{"formula": "thermally activated (plasma-free) ALD of CoSi on CoSi(100) exposing both Co and Si, half-cycles in the order CoH(PF3)4, Si3H8", "case": "doses: 10 Pa for 2 s then 100 Pa for 10 s, with 5 s purges", "xc": "a mean-field microkinetic model on rev-vdW-DF2 (worse than guessing on published processes)", "remark": "this model missed its lab check; growth from the precursor alone may be false; no growth of CoSi, with solid SiP favoured; that may be false, as this functional puts deposition too far uphill; not yet steady", "net Co GPC at 300 °C [atoms/nm²]": 0.00, "net Si GPC at 300 °C [atoms/nm²]": 0.00, "net Co GPC at 400 °C [atoms/nm²]": 0.00, "net Si GPC at 400 °C [atoms/nm²]": 0.0080}
{"formula": "CoSi2 growth by thermal ALD on silicon-terminated CoSi2(111) from cobalt acetylacetonate, Co(acac)2, then Si2Cl6 and finally H2", "case": "doses: 10 Pa for 2 s then 100 Pa for 10 s then 100 Pa for 10 s, with 5 s purges, acac: acetylacetonate", "xc": "a mean-field microkinetic model on RPBE//rev-vdW-DF2 (worse than guessing on published processes)", "remark": "this model missed its lab check; growth from the precursor alone may be false; the model has no sink for the precursor's carbon, so any that stays limits growth; saturation is unsure, as dense layers rebuild the surface; no growth of CoSi2; that may be false, as this functional puts deposition too far uphill", "net Co GPC at 100 °C [atoms/nm²]": 0.00, "net Si GPC at 100 °C [atoms/nm²]": 0.00, "net Co GPC at 200 °C [atoms/nm²]": 0.00, "net Si GPC at 200 °C [atoms/nm²]": 0.00, "net Co GPC at 300 °C [atoms/nm²]": 0.00, "net Si GPC at 300 °C [atoms/nm²]": 0.00}
{"formula": "thermal ALD of cobalt films on Co(0001) from Co(CO)3(NO), with NH3 as the second reactant", "case": "doses: 10 Pa for 2 s then 100 Pa for 10 s, with 5 s purges", "xc": "a mean-field microkinetic model on optB88-vdW//rev-vdW-DF2 (worse than guessing on published processes)", "remark": "this model missed its lab check; the model has no sink for the precursor's carbon, so any that stays limits growth; no growth of Co, with solid Co3O4 favoured; that may be false, as this functional puts deposition too far uphill", "net Co GPC at 100 °C [atoms/nm²]": 0.00}